4H-SiC channel with an a-Ba$_{0.6}$Nd$_{0.4}$O$_{1.2}$ dielectric
functional: r²SCAN with hybrid band edges
remark: a learned potential made the glass; 4f levels left out
valence band offset (VBO, barrier for holes): 1.37 eV

a-HfO$_{2}$ with an Y$_{3}$Pt overlayer
functional: r²SCAN with HSE06 band edges
remark: a learned potential made the glass; doubtful
Schottky barrier to the valence band: 4.59 eV

amorphous Al2Zn2O5 on GaN
functional: r²SCAN with hybrid band edges
remark: a learned potential made the glass
valence band offset (VBO, barrier for holes): 1.17 eV

Pt3Os on amorphous ZrO2
functional: r²SCAN with HSE06 band edges
remark: a learned potential made the glass; doubtful
Schottky barrier to the valence band: 3.00 eV

a-HfSiO$_{4}$ with a Pt overlayer
functional: r²SCAN with HSE06 band edges
remark: a learned potential made the glass; doubtful
Schottky barrier to the valence band: 3.46 eV

a-HfO$_{2}$ with a Ba$_{3}$Pt overlayer
functional: r²SCAN with HSE06 band edges
remark: a learned potential made the glass; doubtful
Schottky barrier to the valence band: 4.64 eV

monolayer PbI2 on NbN(100)
functional: r²SCAN+rVV10 with HSE06 band edges
remark: the sheet didn't stay whole; this method failed a lab check: a barrier's change between two contacts, against spectra
Schottky barrier to the valence band: 2.38 eV

a-Al$_{2}$O$_{3}$ with a CaRu overlayer
functional: r²SCAN with HSE06 band edges
remark: a learned potential made the glass; doubtful
Schottky barrier to the valence band: 5.08 eV